First-principles data

[r²SCAN+rVV10] freestanding HfO2 membrane with (110) faces and 8 cation layers, derived from the tetragonal P42/nmc polymorph, indexed with a = 3.6 Å, b = 3.6 Å, c = 5.2 Å, no adsorbates (remark: the same calculation in HSE06 missed its lab check; it may have no barrier to the lower form; only metastable; the k-mesh can miss a band edge): ionisation energy from the bulk band edge (mean of both faces) = 8.21 eV
[r²SCAN+rVV10] unsupported 6-cation-layer (001) slab cleaved from ferroelectric o-Hf0.5Zr0.5O2 (Pca21), c-axis polarization, plane-by-plane Hf/Zr alternation, 1 extra F⁻ on the + surface and as many F in place of O on the − surface per 26 Å² cell (remark: not checked against measurements; the k-mesh can miss a band edge): ionization energy (IE) of the surface toward which the polarization points = 6.41 eV, ionization potential of the negatively polarized surface = 7.34 eV, electron affinity of the positive polar surface = 2.69 eV, electron affinity (negative polarization face) = 3.62 eV, calculated Eg (counting any surface states) = 3.72 eV
[one-shot HSE06 on r²SCAN+rVV10 orbitals and geometries] a free-standing (100) film of 10 cation layers cut from rutile (P42/mnm) TiO2, bare (remark: this method missed its lab check; the k-mesh can miss a band edge): ionization energy from the bulk VBM at the surface with the higher vacuum level = 8.43 eV, bulk-based ionization potential (IP) of the surface with lower E_vac = 8.40 eV
[one-shot HSE06 on r²SCAN+rVV10 orbitals and geometries] a free-standing (112) film of 8 cation layers cut from tetragonal (P42/nmc) ZrO2, indexed on a 3.6 × 3.6 × 5.2 Å cell, with 1 HF taken up on each face per 37 Å² cell (remark: this method missed its lab check; it may have no barrier to the lower form; sensitive to the arrangement of H; only metastable; the k-mesh can miss a band edge): ionisation energy from the bulk band edge (mean of both faces) = 9.37 eV